r2SCAN on r2SCAN+rVV10 geometries predicts that a C atom (bonded to 3 F and C; one of 2 alike) of intact adsorbed hexafluoroacetylacetone (enol) on bare (10-10) face of AlN (at a coverage of 1.08/nm²) (remark: at best metastable, as a reacted form is lower; less sure, as electrons probably drifted into a level that the hole pulls down) has a C Bader charge (core-hole state, incl. hole charge) of 0.76 e and a ΔN_Bader of the adsorbate (core-hole state minus ground state, overestimates charge transfer) of 0.32.